formula	case	method	remark	ruthenium self-interstitial formation energy [eV]
Ru self-diffusion along the coincidence interface of Ru(0001) with two sheets of graphene	matched at 13:16 surface cells, rotated by 13.9°, graphene strained by -1% and -1%	r2SCAN+rVV10	the same calculation in r2SCAN missed its lab check; an idealized interface	3.83